{"formula": "methylated amorphous SiO2 (a model of SiOCH), with 2.8 Si-CH3 and 1.4 OH per nm², carrying the product of O-H* + Ru(PhEt)(Et-chd) → O-Ru(PhEt)(Et-chd·H)*", "case": "reaction Ru(PhEt)(Et-chd·H)* + H2 → Ru(Et-chd·H)(H2)* + PhEt (with further changes of bonds), A = 1.45 nm², P = 10 Pa", "xc": "transition-state theory on ωB97M-V//r²SCAN+rVV10", "remark": "not checked against measurements; a lower path may exist; a structure isn't fully relaxed; an unconfirmed saddle; one patch of a glass that a learned potential made; other bonds change too; the saddle may be that of another motion; the slab may have a lower form; with estimated vibrations", "decadic logarithm of the reverse reaction rate constant, k in s⁻¹, at 250 °C": -0.8}